First-principles data

PET-OMat-S (machine-learned potential) gives NaAg2BiBr6 [R3, No. 146] a bulk modulus K of 23 GPa.